DFT results

BaSnGeSbAs [Pm]; r2SCAN (remark: without scattering by electrons); κ_ph,a (300 K, r2SCAN BTE): 0.66 W/m·K; κ_lat,b (300 K, BTE, r2SCAN): 0.67 W/m·K; lattice thermal conductivity along [001] at 300 K obtained by solving the BTE with r2SCAN force constants: 0.61 W/m·K; r2SCAN-BTE orientationally averaged lattice thermal conductivity at 300 K in the isotopically pure limit: 0.65 W/m·K; largest principal value of the r2SCAN BTE lattice thermal conductivity tensor at 300 K: 0.67 W/m·K
Pt2IrTeSe5 [P2/m]; r2SCAN (remark: without scattering by electrons); κ_ph,a (300 K, r2SCAN BTE): 16.92 W/m·K; κ_lat,b (300 K, BTE, r2SCAN): 38.17 W/m·K; lattice thermal conductivity along [001] at 300 K obtained by solving the BTE with r2SCAN force constants: 4.38 W/m·K; r2SCAN-BTE orientationally averaged lattice thermal conductivity at 300 K in the isotopically pure limit: 20.14 W/m·K; largest principal value of the r2SCAN BTE lattice thermal conductivity tensor at 300 K: 38.17 W/m·K